First-principles data

We ran transition-state theory on optB88-vdW//r2SCAN+rVV10 on the reaction O-[C3H9Si]* + RuCp2 → O-Ru(C5H5)* + [C3H9Si]C5H5 (RuCp2 = bis(cyclopentadienyl)ruthenium) at a full inhibitor layer of (dimethylamino)trimethylsilane (bound by SiMe3(NMe2) + H* → SiC3H9* + C2H7N; 2.8 per nm²) on amorphous SiO$_{2}$ with 4.1×10¹⁴ OH/cm² (1.45 nm² cell, gas at 10 Pa) (remark: not checked against measurements; a higher saddle may lie on the way; one patch of a glass that a learned potential made; the slab has a lower form; with estimated vibrations) and found that its log10 of the net rate per site in s⁻¹ at 150 °C, ignoring competing reactions is -39.7, its log10 of the net rate per site in s⁻¹ at 250 °C, ignoring competing reactions is -32.2 and its log10 of the net rate per site in s⁻¹ at 350 °C, ignoring competing reactions is -27.2.